Formula	System	Functional	Result
strontium-doped ZrO2 in the polar Pca2_1 phase, Sr on 3.12% of cation sites with compensating V_O on 1.56% of O sites	εxx = εyy = +1% referred to the polar phase's (001) plane, this phase's own lowest-energy orientation, one SQS realization, Zr31SrO63	r²SCAN+rVV10	average QTAIM atomic charge of Sr 1.59 e; average QTAIM atomic charge of Zr 2.69 e; average QTAIM atomic charge of O -1.35 e
monoclinic P21/c ZrO2 with 6.25% cation-site Sr doping and 3.12% of O sites vacant for charge compensation	stress-free, Zr30Sr2O62 SQS supercell, one configuration	r²SCAN+rVV10	average QTAIM atomic charge of Sr 1.59 e; average QTAIM atomic charge of Zr 2.67 e; average QTAIM atomic charge of O -1.34 e
monoclinic P21/c Hf0.5Zr0.5O2 with 3.12% cation-site Sr doping and 1.56% of O sites vacant for charge compensation	εxx = εyy = +2% referred to the polar phase's (001) plane, this phase's own lowest-energy orientation, one SQS realization, Zr16Hf15SrO63	r²SCAN+rVV10	average QTAIM atomic charge of Sr 1.59 e; average QTAIM atomic charge of Hf 2.72 e; average QTAIM atomic charge of Zr 2.68 e; average QTAIM atomic charge of O -1.35 e
strontium-doped Hf0.5Zr0.5O2 in the polar Pca2_1 phase, Sr on 9.38% of cation sites with compensating V_O on 4.69% of O sites	stress-free, Zr15Hf14Sr3O61 SQS supercell, one configuration	r²SCAN+rVV10	average QTAIM atomic charge of Sr 1.60 e; average QTAIM atomic charge of Hf 2.71 e; average QTAIM atomic charge of Zr 2.67 e; average QTAIM atomic charge of O -1.36 e
strontium-doped ZrO2 in the polar Pca2_1 phase, Sr on 6.25% of cation sites with compensating V_O on 3.12% of O sites	(111) growth plane, -2% biaxial strain, disorder represented by a single quasi-random Zr30Sr2O62 supercell	r²SCAN+rVV10	average QTAIM atomic charge of Sr 1.60 e; average QTAIM atomic charge of Zr 2.68 e; average QTAIM atomic charge of O -1.35 e
polar orthorhombic (Pca21) HfO2 with Sr on 3.12% of the cation sites and compensating vacancies on 1.56% of the O sites	(111) film at +1% biaxial strain, one quasi-random Hf31SrO63 cell	r²SCAN+rVV10	average QTAIM atomic charge of Sr 1.59 e; average QTAIM atomic charge of Hf 2.73 e; average QTAIM atomic charge of O -1.37 e